Computed values

MgVO3 (space group Cmcm), +1.6% biaxial (100) strain at constant perpendicular cell length by HISS (remark: without LO-TO splitting) → highest-frequency Γ mode without LO–TO splitting 1020 1/cm
PbGe9Si2 (space group P3m1) by HSE03 → theoretical bandgap 0.00 eV
Cs2Rb3KAt6 (space group Cm) by hybrid DFT (HSE06) → theoretical bandgap 3.90 eV
ScSb3Se3Te3 (space group Pm) by r²SCAN+rVV10 → directionally averaged hole effective mass (harmonic mean) 0.267 m_e
NbVPt3Zn (space group I4/mmm) by hybrid DFT (HSE06) → enthalpy of formation -0.74 eV/atom
hcp ruthenium (space group P6_3/mmc), under uniaxial strain of +3% in the [11-20] direction, other dimensions fixed by hybrid DFT (HSE06) (remark: without LO-TO splitting) → highest-frequency Γ mode without LO–TO splitting 249 1/cm
epsilon-iron monosilicide (space group P2_13), biaxial ε∥ = +2%, (001) plane by DFT (r2SCAN) → D_calc 6.348 g cm⁻³, average nearest-neighbor distance ⟨dNN⟩ 2.272 Å, distance from iron to the closest atom in its first coordination shell 2.272 Å, first-shell Fe bond distance (max.) 2.740 Å, (001) out-of-plane strain -1.211 %; vs measured: unstrained FeSi (P213): density 6.1 g/cm³
ScZnGaAl (space group Pmmm) by DFT-LDA → DOS within ~0.2 eV of EF 0.296 states/eV per atom, ⟨vF⟩ 7.543 10⁵ m/s